DFT results

non-crystalline TeO2, reaction Te-O + NH3 → Te-NH2 + H-O of one molecule with one Te-O bond, at one 1.84 Å bond picked for a low transition state, with the attacked Te bonded to 4 O, and the leaving O to 1 Te | PBE0-D3(BJ) on r2SCAN+rVV10 geometries (remark: a learned potential made the glass; the attacked bond doesn't fully break) | theoretical gap of the cell at Γ (at the transition state) 4.64 eV | theoretical gap of the cell at Γ (in the product) 4.17 eV
P-doped silica glass (PSG, atomic P/Si = 1/8, Si32P4O74 supercell), reaction P=O + H2 → P(H)-OH of one molecule with one P=O bond, one 1.45-Å P=O bond, selected as giving a low product energy, whose attacked P carries 4 O and whose double-bonded O carries 1 P | PBE0-D3(BJ) on r2SCAN+rVV10 geometries (remark: the glass is a bond-switching model) | theoretical gap of the cell at Γ (before the molecule comes) 7.32 eV | theoretical gap of the cell at Γ (with the molecule beside it, before it reacts) 7.40 eV | theoretical gap of the cell at Γ (in the product) 7.61 eV
Si32C16O48H32 supercell representing OSG (SiCOH) with one CH2 bridge per three oxygen bridges, reaction Si-O + H2S → Si-SH + H-O of one molecule with one Si-O bond, one representative site, d(Si–O) = 1.63 Å, ∠Si–O–Si = 144°, attacked Si bound to 4 O, leaving O to 2 Si | PBE0-D3(BJ) on r2SCAN+rVV10 geometries (remark: the glass is a bond-switching model) | theoretical gap of the cell at Γ (before the molecule comes) 7.01 eV | theoretical gap of the cell at Γ (with the molecule beside it, before it reacts) 7.00 eV | theoretical gap of the cell at Γ (at the transition state) 6.09 eV | theoretical gap of the cell at Γ (in the product) 6.59 eV
non-crystalline GeSe, reaction Ge-Ge + HF → Ge-F + H-Ge of one molecule with one Ge-Ge bond, one typical site, d(Ge–Ge) = 2.55 Å, attacked Ge bound to 2 Se + 2 Ge, leaving Ge to 3 Se + 1 Ge, ∠(attacked–leaving–neighbor) = 105°, 115°, 132° | PBE0-D3(BJ) on r2SCAN+rVV10 geometries (remark: a learned potential made the glass) | theoretical gap of the cell at Γ (before the molecule comes) 1.97 eV | theoretical gap of the cell at Γ (with the molecule beside it, before it reacts) 1.97 eV | theoretical gap of the cell at Γ (at the transition state) 1.78 eV | theoretical gap of the cell at Γ (in the product) 1.86 eV